Q: What does DFT-PBEsol give for W2RuPt (space group Pmm2)?
A: The formation energy from the elements is -0.12 eV/atom.

Q: What does DFT-PBE give for Sc2O3 (space group R-3c)?
A: The formation energy from the elements is -3.52 eV/atom.
When Sc2O3 (Ia-3) is measured, the formation enthalpy is -1918.8 kJ/mol, or -3.9774 eV/atom (298 K).

Task: estimate the DFT-PBE result for ordered Sr0.5Ca0.5FeBi2 (space group P4mm) (remark: not the ground state).
Answer: formation energy from the elements -0.18 eV/atom

Q: What does DFT (r2SCAN) give for BaCaVO4 (space group I4mm) (remark: doubtful: it includes the strain energy of another functional's geometry)?
A: The formation energy from the elements is -2.94 eV/atom.

Task: estimate the revTPSS result for NaLiTaNbO6 (space group R3) (remark: doubtful: it includes the strain energy of another functional's geometry).
Answer: formation energy from the elements -2.49 eV/atom

Q: What does DFT (r2SCAN) give for Zr3Mo2Si3 (space group P6_3/mcm)?
A: The formation energy from the elements is -0.75 eV/atom.

Q: What does DFT (LDA) give for ordered Hg0.5Zn0.5Se0.5Te0.5 (space group R3m)?
A: The formation energy from the elements is -0.34 eV/atom.

Task: estimate the rev-vdW-DF2 result for ordered Sn0.5Ge0.5S0.25Se0.75 (space group Pm).
Answer: formation energy from the elements -0.38 eV/atom

Task: estimate the SCAN result for In6CS (space group P-6m2) (remark: doubtful: it includes the strain energy of another functional's geometry).
Answer: formation energy from the elements 0.39 eV/atom

Q: What does DFT (LDA) give for HgRuPBi (space group R3m) (remark: doubtful: it includes the strain energy of another functional's geometry)?
A: The formation energy from the elements is 0.11 eV/atom.

Task: estimate the DFT-PBE result for CoAgInSb (space group Pmn2_1).
Answer: formation energy from the elements 0.11 eV/atom

Task: estimate the MACE-MPA-0 (machine-learned potential) result for NbSiC2 (space group P3m1).
Answer: formation energy from the elements -0.03 eV/atom

Q: What does LAK give for AgIn2 (space group C2/m) (remark: doubtful: it includes the strain energy of another functional's geometry)?
A: The formation energy from the elements is 0.10 eV/atom.

Q: What does DFT-PBE give for quartz (SiO2) (space group P3_221)?
A: The formation energy from the elements is -2.78 eV/atom.
Experiment gives it a formation enthalpy of -910 kJ/mol (α quartz, 298 K).

Task: estimate the DFT-PBE result for AgCu3O2 (space group R-3m).
Answer: formation energy from the elements -0.30 eV/atom

Q: What does DFT-PBE give for Sc4YInN6 (space group C2/m) (remark: doubtful: it includes the strain energy of another functional's geometry)?
A: The formation energy from the elements is -1.46 eV/atom.